We ran DFT-r2SCAN on Cu$_{2}$SiTe$_{3}$(100) surface (Imm2, no. 44) (6.3 Å film) and found that its density of states within about 0.2 eV of the Fermi level is 0.826 states/eV per atom.
When Ir substituting for Pt in PtSi2 (Pnnm) (1 in 8) is calculated with DFT-r2SCAN, the density of states within about 0.4 eV of the Fermi level is 0.313 states/eV per atom.
We ran DFT-r2SCAN on Se$_{\mathrm{As}}$ (site 6 of 6) in AlGaBAs$_{3}$ (Pm, no. 6) (1 in 24) and found that its calculated gap between filled and empty levels is 0.000 eV.
When Ni$_{2}$LaGeN(100) surface (Cmcm, no. 63) (7.3 Å film) is calculated with DFT-PBEsol, the density of states within about 0.2 eV of the Fermi level is 0.657 states/eV per atom.
When Lu$_{\mathrm{Ba}}$ (8-fold site) in β-dibarium titanate (1 in 8) is calculated with SOGGA (remark: doubtful: it includes the strain energy of another functional's geometry), the substitution energy is 0.48 eV.
When V$_{\mathrm{Nb}}^{0}$ (site 1 of 4) in Nb$_{4}$Ti$_{2}$CN$_{5}$ (P1, no. 1) (36-atom cell, from the pure elements) is calculated with r2SCAN+D3(BJ), the formation energy is 1.53 eV.
When Pb$_{\mathrm{Mg}}$ (site 1 of 2) in LaMg$_{6}$Ca (P$\bar{6}$m2, no. 187) (1 in 36) is calculated with DFT-PBEsol, the density of states within about 0.4 eV of the Fermi level is 0.742 states/eV per atom.
We ran DFT-r2SCAN on KUF6 (R-3) and found that its net magnetic moment is 0.12 μB per atom.